compound; system; method; remark; isotropic hyperfine constant A_iso of ¹¹⁵In [MHz]; ¹¹⁵In A-tensor principal value (smallest by absolute value) [MHz]; principal ¹¹⁵In hyperfine coupling constant of intermediate magnitude [MHz]; principal ¹¹⁵In hyperfine coupling constant of greatest magnitude [MHz]
amorphous mixed oxide of indium, gallium and zinc in the atomic proportions 10:1:1; "In atom (neighbours O at 2.11, 2.15, 2.18, 2.19, 2.20 and 2.30 Å; nearest metal In at 3.16 Å; 5.14 Å from the defect) at an O vacancy holding one H (charge 0; as H on metal; the missing O was bonded to 2 In and 1 Ga; nearest metals In at 2.1 Å, Ga at 2.2 Å, In at 2.4 Å, Zn at 3.8 Å and In at 3.9 Å)"; r²SCAN; "not checked against measurements; a learned potential made the glass; it may ionize in a larger cell; this method's Ga and In couplings were 30 to 70% too small in two measured radicals; the isotropic part lacks core polarization; this form is never the stable one in HSE06"; 62.5; 61.2; 61.8; 64.5
amorphous form of InGaZnO4; "In atom (neighbours O at 2.14, 2.15, 2.16, 2.18, 2.19 and 2.20 Å; nearest metal Zn at 2.95 Å; 3.23 Å from the defect) at an O vacancy with one H 2.7 Å away (charge 0; as H on metal; the missing O was bonded to 1 In, 1 Ga and 1 Zn; the metals nearest to the vacant site are In at 2.0 Å, Zn at 2.1 Å, Zn at 2.3 Å, Zn at 3.1 Å and In at 3.2 Å)"; HSE06 on r2SCAN geometries; "not checked against measurements; a learned potential made the glass; the structure isn't a minimum in HSE06; it may ionize in a larger cell; this method's Ga and In couplings were 30 to 70% too small in two measured radicals; the isotropic part lacks core polarization; this form is never the stable one in HSE06"; 100; 99.0; 99.0; 102
amorphous mixed oxide of indium, gallium and zinc in the atomic proportions 2:3:1; "In atom (neighbours O at 2.05, 2.10, 2.12, 2.13 and 2.21 Å; nearest metal Ga at 3.04 Å; 4.11 Å from the defect) at an O vacancy (charge +1; the missing O was bonded to 1 In and 2 Ga; nearest metals Ga at 1.8 Å, In at 2.0 Å, Ga at 2.2 Å, Zn at 3.0 Å and In at 3.2 Å)"; r²SCAN; "not checked against measurements; a learned potential made the glass; this method's Ga and In couplings were 30 to 70% too small in two measured radicals; the isotropic part lacks core polarization; this form is never the stable one in HSE06"; 55.3; 52.4; 53.4; 60.1
amorphous mixed oxide of indium, gallium and zinc in the atomic proportions 2:1:1; "In atom (neighbours O at 2.12, 2.15, 2.19, 2.21 and 2.38 Å; nearest metal In at 3.13 Å; 2.16 Å from the defect) at an O vacancy holding one H (charge 0; as H on metal; the missing O was bonded to 2 In and 1 Ga; nearest metals In at 1.7 Å, Ga at 2.0 Å, In at 2.2 Å, Zn at 3.8 Å and In at 3.9 Å)"; r²SCAN; "not checked against measurements; a learned potential made the glass; it may ionize in a larger cell; this method's Ga and In couplings were 30 to 70% too small in two measured radicals; the isotropic part lacks core polarization; this form is never the stable one in HSE06"; 1935; 1883; 1884; 2038